DFT results

2H-WS2, [0001]–[11-20] shear strain: +1.2% by r2SCAN+D3(BJ) => E_strained − E_unstrained 0.143 meV per atom, stress in shear 0.210 GPa
Mg2AgGaTe4 [I-42m], +1.5% uniaxial strain along [001] by r2SCAN+SOC => E_strained − E_unstrained 0.577 meV per atom, uniaxial tensile stress (negative in compression) 0.392 GPa
KNbO3 [Amm2], +1.2% biaxial strain in the (001) plane by PBEsol => E_strained − E_unstrained 3.827 meV per atom, avg. in-plane stress (+ = tension) 3.905 GPa
Bi2O2Se [I4/mmm, #139], (100) biaxial strain, ε_∥ = +3%, ε_⊥ = 0 by r2SCAN => E_strained − E_unstrained 18.70 meV per atom, avg. in-plane stress (+ = tension) 5.006 GPa
BaS2 [I4/mcm, #140], (001) biaxial strain, ε_∥ = +1.5%, ε_⊥ = 0 by r2SCAN => E_strained − E_unstrained 3.889 meV per atom, avg. in-plane stress (+ = tension) 1.587 GPa
Heusler Co2FeSi, uniaxial strain ε = -2.4% along [001] by MACE-MPA-0 (machine-learned potential) => E_strained − E_unstrained 2.216 meV per atom, uniaxial tensile stress (negative in compression) -2.888 GPa
RbYS2 [P63/mmc, #194], (10-10) plane strained biaxially by +0.75% by PET-OMat-S (machine-learned potential) => E_strained − E_unstrained 0.808 meV per atom, avg. in-plane stress (+ = tension) 0.623 GPa
Zn5Se3STe [Cm, #8], (001) plane strained biaxially by -1% by r2SCAN => E_strained − E_unstrained 1.295 meV per atom, avg. in-plane stress (+ = tension) -0.906 GPa